DFT results

Crystal & Space group & System & Method & Result \\
\hline
CaGdCo4As4 & P4/mmm, no. 123 & - & phonons alone in PBEsol, with the spins held in order, at 300 K & ρph(300 K) 26.11 micro-ohm cm; electronic mean free path ℓ (300 K, phonon scattering only) 6.7 nm \\
CaInGaO4 & Pnma, no. 62 & carriers: electrons & HSE06 with spin-orbit coupling where it matters & effective mass of electrons 0.30 mₑ \\